Calculated properties

Fe13O14 (space group R-3, #148) by r2SCAN+U → shortest Fe–O bond length 2.03 Å
NaYbS2 (space group R-3m, #166) by r2SCAN → shortest Yb–S bond length 2.71 Å, shortest Na–S bond length 2.90 Å
LiCoAs (space group P4/nmm) by r2SCAN → shortest Co–As bond length 2.32 Å, shortest Li–As bond length 2.68 Å
TeF4 (space group P212121, #19) by r2SCAN+rVV10 → shortest Te–F bond length 1.87 Å
AgGaSiSe4 (space group I-4, #82) by r2SCAN+rVV10 → shortest Si–Se bond length 2.29 Å, shortest Ga–Se bond length 2.43 Å, shortest Ag–Se bond length 2.63 Å
La4TiO4Se4 (space group C2/m, #12) by r2SCAN → shortest Ti–O bond length 1.89 Å, shortest La–O bond length 2.36 Å, shortest Ti–Se bond length 2.68 Å, shortest La–Se bond length 3.13 Å
Zn(N3)2 (space group P21/c, #14) by r2SCAN+rVV10 → nearest-neighbour spacing d(N–N) 1.13 Å, shortest Zn–N bond length 1.97 Å
FeWN2 (space group P63/mmc, #194) by r2SCAN → shortest W–N bond length 2.11 Å, shortest Fe–N bond length 2.20 Å
γ-Co2SiO4 by r2SCAN+U → shortest Si–O bond length 1.66 Å, shortest Co–O bond length 2.10 Å
Sc2P3N7 (space group P-421m, #113) by r2SCAN → shortest P–N bond length 1.58 Å, shortest Sc–N bond length 2.25 Å
As2Te2S (space group R-3m, #166) by r2SCAN+rVV10 → shortest As–S bond length 2.74 Å, shortest As–Te bond length 2.78 Å
β-CdP2 (space group P43212) by r2SCAN → nearest-neighbour spacing d(P–P) 2.17 Å, shortest Cd–P bond length 2.55 Å
ZnBeTe2 (space group P-4m2, #115) by r2SCAN+rVV10 → shortest Be–Te bond length 2.47 Å, shortest Zn–Te bond length 2.61 Å
Li2EuGeS4 (space group I-42m, #121) by r2SCAN → shortest Ge–S bond length 2.22 Å, shortest Li–S bond length 2.45 Å, shortest Eu–S bond length 3.07 Å
KCuUS3 (space group Cmcm, #63) by r2SCAN → shortest Cu–S bond length 2.29 Å, shortest U–S bond length 2.73 Å, shortest K–S bond length 3.23 Å
KLuW2O8 (space group C2/c) by r2SCAN → shortest W–O bond length 1.79 Å, shortest Lu–O bond length 2.22 Å, shortest K–O bond length 2.76 Å
Li(H2SeO3)(HSeO3) (space group Pc) by r2SCAN → shortest H–O bond length 0.99 Å, shortest Se–O bond length 1.65 Å, shortest Li–O bond length 2.08 Å
PdAuF6 (space group P21/c, #14) by r2SCAN+rVV10 → shortest Pd–F bond length 1.91 Å, shortest Au–F bond length 2.08 Å
FePd2Se2 (space group Ibam) by r2SCAN → shortest Fe–Se bond length 2.42 Å, shortest Pd–Se bond length 2.53 Å
LaF3 (space group P63/mmc) by r2SCAN → shortest La–F bond length 2.40 Å
Rb2Pd3S4 (space group Fmmm, #69) by r2SCAN → shortest Pd–S bond length 2.35 Å, shortest Rb–S bond length 3.56 Å
Li3SrMnN3 (space group R-3, #148) by r2SCAN → shortest Mn–N bond length 1.76 Å, shortest Li–N bond length 2.06 Å, shortest Sr–N bond length 2.62 Å
K6Ge2O7 (space group P21/c, #14) by r2SCAN → shortest Ge–O bond length 1.74 Å, shortest K–O bond length 2.60 Å
KAg2AsO4 (space group I-42m, #121) by r2SCAN → shortest As–O bond length 1.70 Å, shortest Ag–O bond length 2.34 Å, shortest K–O bond length 2.87 Å
CaVOS2 (space group C2/m) by r2SCAN → shortest V–O bond length 1.79 Å, shortest Ca–O bond length 2.31 Å, shortest V–S bond length 2.38 Å
InNbS2 (space group P-6m2, #187) by r2SCAN → shortest Nb–S bond length 2.49 Å, shortest In–S bond length 3.21 Å
ordered CdSn0.5Si0.5As2 (space group I-42m, #121) by r2SCAN+rVV10 → shortest Si–As bond length 2.37 Å, shortest Cd–As bond length 2.61 Å, shortest Sn–As bond length 2.66 Å
CuRhSnS4 (space group Imma, #74) by r2SCAN → shortest Cu–S bond length 2.30 Å, shortest Rh–S bond length 2.39 Å, shortest Sn–S bond length 2.53 Å
Ba2FeScO6 (space group Fm-3m, #225) by r2SCAN+U → shortest Fe–O bond length 1.89 Å, shortest Sc–O bond length 2.11 Å, shortest Ba–O bond length 2.83 Å
Tl6TeO12 (space group R-3, #148) by r2SCAN → shortest Te–O bond length 1.94 Å, shortest Tl–O bond length 2.13 Å
KLa2NbO6 (space group C2/m, #12) by r2SCAN → shortest Nb–O bond length 1.83 Å, shortest La–O bond length 2.36 Å, shortest K–O bond length 2.62 Å
SrMoO3 (space group C2/m, #12) by r2SCAN+U → shortest Mo–O bond length 1.98 Å, shortest Sr–O bond length 2.52 Å